α-cristobalite SiO2(101) with 4.9 single silanols per nm², O atom (in C6H20HfN3O3Sn; bonded to H and Hf; one of 2 alike) of the adsorbed product of the step Hf-O-H* + Sn(NMe2)4 → Hf-O-Sn(NMe2)3* + HNMe2 (earlier: HfCl4 binds at O-H and loses Cl as HCl, then H2O replaces the grafted group's Cl with OH, releasing HCl (three times)), coverage 0.61 per nm² by PBEsol ΔSCF on r2SCAN+rVV10 geometries (remark: its lab check passed, but had no case like this; the product may have lower forms) => EB(O 1s) (adsorbate-free surface E_vac = 0, calibrated to one experimental line) 537.43 eV, O 1s CLS relative to the substrate component -0.51 eV
HNEt2 adsorbed on fluorinated α-Al2O3(0001), with 15.3 bridging F per nm², coverage 0.73 per nm², intact by r2SCAN+rVV10 => minimum nonbonded H(ads)···F(surf) distance 2.50 Å
fluorine interstitial defect in amorphous In-Ga-Zn oxide of metal composition In:Ga:Zn = 2:2:1, site occupied as fluoride at defect charge -1, F sitting 2.19 and 2.21 Å from two In cations and 2.21 Å from one Ga, electron chemical potential at the CBM, ½F2 reference state by DD-PBE0 (remark: a learned potential made the glass; not checked against measurements; one site in one model) => energy required to form the defect in charge state -1 -3.49 eV
L21 AlNbNi2 by r2SCAN meta-GGA (remark: not checked against measurements; the lattice has imaginary phonons at 295 K in one or more functionals) => areal ballistic conductance for transport normal to the (001) plane 0.565 ×10¹⁵ S/m², areal ballistic conductance for transport normal to the (110) plane 0.595 ×10¹⁵ S/m², areal ballistic conductance for transport normal to the (111) plane 0.620 ×10¹⁵ S/m², orientation-averaged ballistic conductance per unit area 0.597 ×10¹⁵ S/m²
amorphous InGaZnO4, O atom (bonded to 2 In, 1 Ga and 1 Zn; 3.60 Å from the defect) at interstitial H (charge +1; as a hydroxyl; nearest metals Zn at 2.3 Å, In at 2.5 Å, Zn at 2.6 Å, Ga at 2.6 Å and Zn at 2.8 Å) by LAK on r2SCAN geometries (remark: such values missed their lab check; a learned potential made the glass; the sign means little, as η is near 1) => oxygen-17 quadrupolar coupling C_Q 2.60 MHz
wurtzite AlN in P63mc, no. 186, Ru on the Al site, total magnetic moment 0 μB for q = +1 and 1 μB for q = 0 by DD-r2SCAN (remark: from an extrapolated curve; such barriers missed their lab check, and real ones can be far lower) => classical activation energy for electron capture at charge +1, from the CC diagram 2.28 eV
Gd/Ta-codoped ZrO2 in the antipolar Pbca phase, 12.5 cation% Gd and 12.5 cation% Ta, no applied stress, one SQS realization with cell contents Zr24Gd4Ta4O64 by r2SCAN meta-GGA (remark: not checked against measurements) => energy relative to the polar o-phase (Pca2_1) -5.9 meV per formula unit
amorphous Si3N4 with 4.3 NH2 and 4.3 NH per 100 Å² of surface, reaction [C4H7O2]* + HfCl4 → Cl* + [C4H7O2]HfCl3 at a full inhibitor layer of butanoic acid (bound by nPrCOOH + NH2* → C4H7O2* + NH3; 4.3 per nm²), less one molecule per cell,, cell footprint 1.16 nm², gas pressure set to 10 Pa by transition-state theory on HSE06-D3(BJ)//r2SCAN+rVV10 (remark: not checked against measurements; an unconfirmed saddle; its edge-sharing tetrahedra may be unusually reactive; one patch of a glass that a learned potential made; the slab has a lower form; with estimated vibrations) => log10(r_net / s⁻¹) per site at 150 °C, competing reactions neglected -11.0, log10(r_net / s⁻¹) per site at 250 °C, competing reactions neglected -6.4, log10(r_net / s⁻¹) per site at 350 °C, competing reactions neglected -3.9
a-HfO2 with a surface OH coverage of 6.7 per nm², reaction C4H10O3P* + H2 → BuPO3H2 + H* at a full inhibitor layer of butylphosphonic acid (bound by BuPO3H2 + OH* → PC4H10O3* + H2O; 3.3 per nm²), cell footprint 1.19 nm², gas pressure set to 10 Pa by transition-state theory on rev-vdW-DF2//r2SCAN+rVV10 (remark: r2SCAN+rVV10 missed its lab check on layers' densities and losses; one patch of a glass that a learned potential made) => Arrhenius activation energy referenced to the adsorbed state at 250 °C 1.93 eV, base-10 logarithm of the unimolecular rate constant from the adsorbed state in s⁻¹ at 250 °C -10.1, log10 γ (γ = reaction probability per collision) at 250 °C -28.3
gas-phase reaction SeF2 + NH3 → SeF(NH2) + HF by transition-state theory on PBE0-D3(BJ) (remark: not checked against measurements; the barrier from the reactants' complex may be much higher) => log10 of the pseudo-first-order rate coefficient (s⁻¹) at 200 °C under 100 Pa of the co-reactant -6.7, log10 of the pseudo-first-order rate coefficient (s⁻¹) at 300 °C under 100 Pa of the co-reactant -5.1, log10 of the pseudo-first-order rate coefficient (s⁻¹) at 400 °C under 100 Pa of the co-reactant -4.0
gas-phase dissociation Hf(SiMe3)Cl3 → HfCl3 + SiMe3 by B2GP-PLYP-D3(BJ)//ωB97X-D3(BJ) (remark: not checked against measurements) => bond strength (BDE, 0 K) 2.80 eV
Ru(dmpd)2 adsorbed on Ru(0001) precovered with 7.5 NH per nm², 1.59 nm² cell, dmpd: 2,4-dimethylpentadienyl by RPBE//rev-vdW-DF2 (remark: the same calculation in rev-vdW-DF2 missed its lab check on clean surfaces; it binds differently on the clean surface) => shift in adsorption energy vs. the clean surface (positive if weaker) 0.47 eV
gas-phase dissociation C2F5CN⁺ (much stretched) → C2F5⁺ + CN, parent molecule: pentafluoropropionitrile by ωB97M-V//ωB97X-D3(BJ) (remark: not checked against measurements; DFT may falsely share the charge between the ion's pieces) => ΔE_diss(0 K) 1.86 eV
AlH2Cl(ads) → AlHCl(ads) + H(ads) on Al-terminated Al3Ti(110) by rev-vdW-DF2 => r(Al···H) of the scissile bond in the transition structure 2.69 Å, imaginary frequency of the transition state (magnitude, rigid slab) 485 cm^-1, q_ads(TS), net Bader charge -1.39 e, zero-point energy correction to the forward activation energy -0.08 eV
the reaction AlH2(iPr-amd)* → AlH(iPr-amd)* + H* on Al-terminated θ-CuAl2(001), iPr-amd: N,N'-diisopropylacetamidinate by rev-vdW-DF2 (remark: this method missed its lab check) => activation energy from the adsorbed reactant 0.58 eV, transition-state energy relative to the gas-phase reactant -1.28 eV
reaction Al(CH3CH(CH2)CH3)3Cl* + TiCl3* → Al(CH3CH(CH2)CH3)2Cl* + Ti(CH3CH(CH2)CH3)Cl3* on Al-terminated γ-TiAl(110) by rev-vdW-DF2 (remark: this method missed its lab check) => transition-state energy relative to the separately adsorbed reactants 0.59 eV